Computed values

Crystal  Space group  Case  Theory  Remark  Result
orthorhombic Si2CN4  Aea2  +3.6% biaxial strain parallel to (001), zero out-of-plane strain  PBE+D3(BJ)  -  hole eff. mass (directional harmonic avg.) 1.721 m_e
orthorhombic BaCaPI  Pmm2  -  PBEsol+D3(BJ)  doubtful  hole eff. mass (directional harmonic avg.) 1.092 m_e
monoclinic Cd3S2Se  Cm  (100)-plane biaxial strain: -2.25%  PW91  -  hole eff. mass (directional harmonic avg.) 0.280 m_e
anatase-type SnO2  I41/amd  +2.4% biaxial strain in the (001) plane  PBEsol  doubtful  hole eff. mass (directional harmonic avg.) 2.558 m_e
trigonal WSSe  P-3m1  -  PBE+D3(BJ)  doubtful: the gap is so narrow that the bands may be inverted  hole eff. mass (directional harmonic avg.) 0.928 m_e
monoclinic ordered AlP0.25As0.75  Cm  (001)-plane biaxial strain: -0.75%  PBEsol  -  hole eff. mass (directional harmonic avg.) 0.348 m_e; E(ε) − E(0) 1.087 meV atom⁻¹; average in-plane stress (σ_xx + σ_yy)/2 (tensile > 0) -1.012 GPa
Ba3AsPO8  R3m  +1.5% uniaxial strain along [0001]  GLLB-SC  doubtful  hole eff. mass (directional harmonic avg.) 3.073 m_e
cubic Ca2TiSnO6  Fm-3m  keeping the Sr2TiSnO6 lattice  PBE  doubtful  hole eff. mass (directional harmonic avg.) 1.132 m_e
monoclinic ordered WS1.25Te0.75  Pm  under an applied pressure of 1 GPa  LDA  doubtful: the gap is so narrow that the bands may be inverted  hole eff. mass (directional harmonic avg.) 1.283 m_e
trigonal ordered ZnS0.25Se0.5Te0.25  P3m1  (0001)-plane biaxial strain: +2.4%  GLLB-SC  -  hole eff. mass (directional harmonic avg.) 0.309 m_e
ilmenite-type MgSnO3  R-3  -  WC  -  hole eff. mass (directional harmonic avg.) 1.830 m_e
W4Se5Te3  P3m1  -2.25% uniaxial strain along [1-100], other dimensions held  PBE+D3(BJ)  doubtful: the gap is so narrow that the bands may be inverted  hole eff. mass (directional harmonic avg.) 1.317 m_e
thenardite (Na2SO4)  -  (001)-plane biaxial strain: +3%  rSCAN  doubtful  hole eff. mass (directional harmonic avg.) 6.765 m_e
orthorhombic SrPbSn2O6  Pmm2  -  PBE+U  doubtful  hole eff. mass (directional harmonic avg.) 1.701 m_e
trigonal InGa3Al2As6  P3m1  +1% biaxial strain parallel to (11-20), zero out-of-plane strain  r2SCAN  -  hole eff. mass (directional harmonic avg.) 0.199 m_e; E(ε) − E(0) 2.407 meV atom⁻¹; average in-plane stress (σ_xx + σ_yy)/2 (tensile > 0) 1.675 GPa
trigonal Ge2As2Te5  P-3m1  +1.6% biaxial strain parallel to (0001), zero out-of-plane strain  rSCAN  doubtful: the gap is so narrow that the bands may be inverted  hole eff. mass (directional harmonic avg.) 0.137 m_e
tetragonal ordered RbCaAs0.5Sb0.5  P4mm  -  LDA  doubtful  hole eff. mass (directional harmonic avg.) 1.139 m_e
α-quartz SiO2  P3_221  (0001)-plane biaxial strain: -0.5%  LDA  doubtful  hole eff. mass (directional harmonic avg.) 3.175 m_e
Sc2InGaO6  R3  -  PBEsol  doubtful  hole eff. mass (directional harmonic avg.) 1.978 m_e
GaAl2N3  P3m1  -0.75% biaxial strain in the (10-10) plane  PBE  doubtful  hole eff. mass (directional harmonic avg.) 0.569 m_e
AsNbO4  Pna21  -  PBE  doubtful  hole eff. mass (directional harmonic avg.) 2.656 m_e
rhombohedral Cu3SbS3  R3c  -  PBEsol  -  hole eff. mass (directional harmonic avg.) 0.718 m_e
cubic ordered SrHf0.5Zr0.5O3  Fm-3m  -  r2SCAN  doubtful  hole eff. mass (directional harmonic avg.) 1.301 m_e
monoclinic Lu4InNbO10  Cc  -  PBE  doubtful  hole eff. mass (directional harmonic avg.) 7.754 m_e